## SbBr4 (331) surface (Fd-3m)
r2SCAN+rVV10 results
work function: 6.03 eV